First-principles data

crystal	symmetry	method	average electron effective mass [m_0]
Ga6InP4Sb3	Cm	r2SCAN+D3(BJ)-ATM	0.29